Computed values

Calculations on zincblende magnesium selenide ((111) plane strained biaxially by +2.4%, remaining dimensions unchanged) with r2SCAN yield an εs of 7.0.

With r2SCAN, we obtain for Rb2TeBr4I2 (C2/m, No. 12) (keeping the K2TeBr4I2 lattice) an εs of 8.0.